Computed values

compound & space group & case & theory & remark & result \\
\hline
3C-silicon carbide & F-43m, No. 216 & Ni at an interstitial site, neutral, 1e20 defects/cm³ & r2SCAN + T-matrix and Boltzmann transport & this method missed its lab check; may not be converged in the phonon mesh & phonon thermal conductivity at 300 K including only the defect's force-constant perturbation and not its mass 350 W/(m K) \\
bare InP(110) & - & N atom (in C2H6N; bonded to 2 C, and to In of the surface) of the adsorbed product of the step Hf(NMe2)4 → Hf(NMe2)3* + NMe2*, coverage 0.68 per nm² & HSE06 ΔSCF on r2SCAN+rVV10 geometries & not checked against measurements; the product may have lower forms & shift of the nitrogen 1s binding energy from that of nitrogen bonded to 2 C and one Hf in tetrakis(dimethylamino)hafnium vapour -1.21 eV \\
AlAs (aluminum arsenide) & - & O incorporated on the As sublattice, charge -1, O relaxed off the site, no free-carrier scattering, 1e20 defects/cm³ & PBEsol (partly with r2SCAN force constants) + T-matrix and Boltzmann transport & the same calculation in r2SCAN missed its lab check on dopants that give free carriers; the defect's scattering is probably a little low & average rate of phonon scattering by defects at 0.5 THz from bond-stiffness changes alone 0.058 ns⁻¹; average rate of phonon scattering by defects at 1 THz from bond-stiffness changes alone 1.2 ns⁻¹; average rate of phonon scattering by defects at 1.5 THz from bond-stiffness changes alone 12 ns⁻¹; average rate of phonon scattering by defects at 2 THz from bond-stiffness changes alone 62 ns⁻¹; average rate of phonon scattering by defects at 3 THz from bond-stiffness changes alone 110 ns⁻¹; average rate of phonon scattering by defects at 4 THz from bond-stiffness changes alone 120 ns⁻¹ \\
bare Ge(100) p(2×2) surface with tilted dimers & - & C atom (bonded to 3 H and C; one of 2 alike) of intact adsorbed iPrOH, coverage 0.78 per nm² & HSE06 ΔSCF on r2SCAN+rVV10 geometries & not checked against measurements & core-level C 1s binding-energy shift (relative to C bonded to 3 H and C in gaseous iPrOH) -0.77 eV \\